DFT results

With DFT-r2SCAN, we obtain for Mn2CuGa (space group Fm-3m) a maximum magnetic moment on an individual atom of 3.75 μ_B, a magnetization of 0.00 T, an unsigned degree of spin polarisation at E_F of 0.00 % and a FM stabilisation energy against the most favourable competing order of -9 meV per magnetic atom.

With r2SCAN+rVV10, we obtain for orthorhombic VSb3S6 (space group Cmcm) a maximum magnetic moment on an individual atom of 1.64 μ_B, a magnetization of 0.09 T and a FM stabilisation energy against the most favourable competing order of 4 meV per magnetic atom.

Calculations on ZrCo2Ag (space group P3) with DFT-r2SCAN (remark: the magnetic order is undecided) yield a maximum magnetic moment on an individual atom of 1.67 μ_B, a magnetization of 0.33 T, an unsigned degree of spin polarisation at E_F of 21 % and a FM stabilisation energy against the most favourable competing order of -1 meV per magnetic atom.

Calculations on tetragonal Fe2MgY (space group P4/nmm) with DFT-r2SCAN (remark: the magnetic order is undecided) yield a maximum magnetic moment on an individual atom of 2.83 μ_B, a magnetization of 0.77 T, an unsigned degree of spin polarisation at E_F of 28 % and a FM stabilisation energy against the most favourable competing order of 0.0 meV per magnetic atom.

Calculations on monoclinic GaCo2As (space group P21) with DFT-r2SCAN yield a maximum magnetic moment on an individual atom of 1.07 μ_B, a magnetization of 0.00 T and an unsigned degree of spin polarisation at E_F of 0.00 %.

With r2SCAN+rVV10, we obtain for orthorhombic Co2MnO6H (space group Pmn21) a maximum magnetic moment on an individual atom of 2.33 μ_B, a magnetization of 0.29 T, an unsigned degree of spin polarisation at E_F of 100 % and a FM stabilisation energy against the most favourable competing order of 19 meV per magnetic atom.

Calculations on Sc2GaO4 (space group Immm) with DFT-r2SCAN yield a maximum magnetic moment on an individual atom of 0.11 μ_B, a magnetization of 0.00 T and a FM stabilisation energy against the most favourable competing order of -5 meV per magnetic atom.

With r2SCAN+U, we obtain for monoclinic CrMnBaO6 (space group P21/c) a maximum magnetic moment on an individual atom of 2.56 μ_B, a magnetization of 0.00 T and a FM stabilisation energy against the most favourable competing order of -4 meV per magnetic atom.